First-principles data

At the binary-encounter-Bethe (BEB) theory on G0W0 levels//ωB97X-D3(BJ) level, gaseous As(SiH3)2 (name: bis(silyl)arsenic) (remark: not checked against measurements) shows a ⟨σ_ion v⟩ for Maxwellian electrons at kT_e = 2 eV of 5.9e-16 m³/s, a ⟨σ_ion v⟩ for Maxwellian electrons at kT_e = 3 eV of 4.4e-15 m³/s, a ⟨σ_ion v⟩ for Maxwellian electrons at kT_e = 5 eV of 2.6e-14 m³/s and a ⟨σ_ion v⟩ for Maxwellian electrons at kT_e = 10 eV of 1.2e-13 m³/s.
At the binary-encounter-Bethe (BEB) theory on G0W0 levels//ωB97X-D3(BJ) level, gaseous Hf(NMe2)3(OEt) (name: tris(dimethylamido)(ethoxo)hafnium) (remark: not checked against measurements) shows a ⟨σ_ion v⟩ for Maxwellian electrons at kT_e = 2 eV of 1.5e-15 m³/s, a ⟨σ_ion v⟩ for Maxwellian electrons at kT_e = 3 eV of 1e-14 m³/s, a ⟨σ_ion v⟩ for Maxwellian electrons at kT_e = 5 eV of 5.8e-14 m³/s and a ⟨σ_ion v⟩ for Maxwellian electrons at kT_e = 10 eV of 2.8e-13 m³/s.
According to binary-encounter-Bethe (BEB) theory on G0W0 levels//ωB97X-D3(BJ), gaseous GeCl3 (name: trichlorogermyl radical) (remark: not checked against measurements) has a ⟨σ_ion v⟩ for Maxwellian electrons at kT_e = 2 eV of 2.6e-16 m³/s, a ⟨σ_ion v⟩ for Maxwellian electrons at kT_e = 3 eV of 2.5e-15 m³/s, a ⟨σ_ion v⟩ for Maxwellian electrons at kT_e = 5 eV of 1.8e-14 m³/s and a ⟨σ_ion v⟩ for Maxwellian electrons at kT_e = 10 eV of 9.6e-14 m³/s.